Calculated properties

At the r²SCAN level, the (021) face of Sc9Te2 (No. 36) (outermost layer Sc, subsurface Sc and 3 Sc and, on the other side, outermost layer 2 Sc, subsurface 2 Sc) shows an average surface formation energy of 1.08 J/m^2 and an average tensile surface stress (τ11 + τ22)/2 of 0.8 N/m. At the HSE06 level, the beryllium-phosphorus pair (Be_Si–P_C) in 4H-SiC shows a total spin moment for q = 0 of 1 μB and a total spin moment for q = -1 of 0 μB.